{"formula": "In4AlP5", "sg": "Cm", "xc": "DFT (PBE)", "remark": "doubtful: it includes the strain energy of another functional's geometry", "formation enthalpy [eV atom⁻¹]": -0.32}
{"formula": "tausonite (TiSrO3)", "experiment": "formation enthalpy = -398.9 kcal/mol, or -3.46 eV/atom", "xc": "DFT (PBE)", "remark": "doubtful: it includes the strain energy of another functional's geometry", "formation enthalpy [eV atom⁻¹]": -3.14}
{"formula": "InAgZr2O6", "sg": "I-42m", "xc": "revTPSS", "remark": "doubtful: it includes the strain energy of another functional's geometry", "formation enthalpy [eV atom⁻¹]": -2.26}
{"formula": "monoclinic ordered Sn0.125Si0.375Ge0.5", "sg": "Cc", "xc": "SCAN", "remark": "doubtful: it includes the strain energy of another functional's geometry", "formation enthalpy [eV atom⁻¹]": 0.09}
{"formula": "monoclinic Si2GeSb4", "sg": "P21/m", "xc": "MACE-MPA-0 (machine-learned potential)", "formation enthalpy [eV atom⁻¹]": 0.35}
{"formula": "BaCaHf2O6", "sg": "P4/mmm", "xc": "SCAN", "remark": "doubtful: it includes the strain energy of another functional's geometry", "formation enthalpy [eV atom⁻¹]": -3.66}
{"formula": "monoclinic Sn6SSe3Te2", "sg": "Pm", "xc": "DFT (PBE)", "remark": "doubtful: it includes the strain energy of another functional's geometry", "formation enthalpy [eV atom⁻¹]": -0.35}
{"formula": "tetragonal Pb2SnCa", "sg": "P4/mmm", "xc": "PBEsol+D3(BJ)", "remark": "doubtful: it includes the strain energy of another functional's geometry", "formation enthalpy [eV atom⁻¹]": -0.43}
{"formula": "orthorhombic ordered Sc0.5Al0.5N", "sg": "Imma", "xc": "DFT (PBE)", "remark": "doubtful: it includes the strain energy of another functional's geometry", "formation enthalpy [eV atom⁻¹]": -1.43}
{"formula": "tetragonal Al2YLaO6", "sg": "P4/mmm", "xc": "DFT (PBE)", "formation enthalpy [eV atom⁻¹]": -3.26}
{"formula": "Ga4Al4NP7", "sg": "Cm", "xc": "r2SCAN meta-GGA", "remark": "doubtful: it includes the strain energy of another functional's geometry", "formation enthalpy [eV atom⁻¹]": -0.58}
{"formula": "hexagonal ReW3S4Se4", "sg": "P-6m2", "xc": "PET-OMat-S (machine-learned potential)", "remark": "doubtful: it includes the strain energy of another functional's geometry", "formation enthalpy [eV atom⁻¹]": -0.52}
{"formula": "Sc3Y2AlN6", "sg": "P3m1", "xc": "PET-MAD-S 1.6 (machine-learned potential)", "formation enthalpy [eV atom⁻¹]": -1.78}
{"formula": "trigonal Mo3Ta3C4", "sg": "P3m1", "xc": "DFT (PBE)", "formation enthalpy [eV atom⁻¹]": -0.31}
{"formula": "Ru6Ir", "sg": "P-3m1", "xc": "SevenNet-0 (machine-learned potential)", "formation enthalpy [eV atom⁻¹]": 0.02}
{"formula": "orthorhombic Cu2NiRh2", "sg": "Immm", "xc": "SevenNet-0 (machine-learned potential)", "formation enthalpy [eV atom⁻¹]": 0.05}
{"formula": "orthorhombic AuBa2SbTe4", "sg": "Pmmm", "xc": "r2SCAN meta-GGA", "formation enthalpy [eV atom⁻¹]": -0.82}
{"formula": "Ru3Pt", "sg": "Immm", "xc": "TPSS", "remark": "doubtful: it includes the strain energy of another functional's geometry", "formation enthalpy [eV atom⁻¹]": 0.41}
{"formula": "monoclinic MoW3S2Te6", "sg": "Pm", "xc": "rev-vdW-DF2", "formation enthalpy [eV atom⁻¹]": -0.31}
{"formula": "monoclinic PbSi3Ge4", "sg": "Cm", "xc": "PBE+rVV10L", "remark": "doubtful: it includes the strain energy of another functional's geometry", "formation enthalpy [eV atom⁻¹]": 0.18}
{"formula": "monoclinic ordered Sb2Se0.5Te2.5", "sg": "Cm", "xc": "PBE+D3(BJ)", "formation enthalpy [eV atom⁻¹]": -0.10}
{"formula": "orthorhombic InLiO2", "sg": "Cmmm", "xc": "SevenNet-l3i5 (machine-learned potential)", "formation enthalpy [eV atom⁻¹]": -1.67}
{"formula": "orthorhombic SnZrPb2O6", "sg": "Pmm2", "xc": "r2SCAN meta-GGA", "remark": "doubtful: it includes the strain energy of another functional's geometry", "formation enthalpy [eV atom⁻¹]": -2.22}
{"formula": "HgCdSe2", "sg": "P3m1", "xc": "DFT (PBEsol)", "formation enthalpy [eV atom⁻¹]": -0.37}
{"formula": "tetragonal Al7SrCsGe", "sg": "P4mm", "xc": "rSCAN", "remark": "doubtful: it includes the strain energy of another functional's geometry", "formation enthalpy [eV atom⁻¹]": -0.10}
{"formula": "hexagonal HfC", "sg": "P63mc", "experiment": "HfC (Fm-3m): formation enthalpy = -52.3 kcal/mol (298 K)", "xc": "DFT (PBE)", "formation enthalpy [eV atom⁻¹]": -0.46}
{"formula": "monoclinic WNbTaSi6", "sg": "P2", "xc": "DFT-LDA", "remark": "doubtful: it includes the strain energy of another functional's geometry", "formation enthalpy [eV atom⁻¹]": -0.52}
{"formula": "Ga5P3As2", "sg": "Cm", "xc": "DFT (PBEsol)", "formation enthalpy [eV atom⁻¹]": -0.36}
{"formula": "HgZn2Pb", "sg": "F-43m", "xc": "DFT (PBEsol)", "formation enthalpy [eV atom⁻¹]": 0.24}
{"formula": "AlInB2Sb4", "sg": "P222", "xc": "DFT (PBEsol)", "formation enthalpy [eV atom⁻¹]": 0.57}
{"formula": "triclinic AlGa2InSb4", "sg": "P1", "case": "P1 site ordering, fraction of unlike pairs = 67%", "xc": "DFT (PBEsol)", "formation enthalpy [eV atom⁻¹]": -0.09}
{"formula": "hexagonal CuNiPt2", "sg": "P-6m2", "xc": "DFT-LDA", "remark": "doubtful: it includes the strain energy of another functional's geometry", "formation enthalpy [eV atom⁻¹]": 0.01}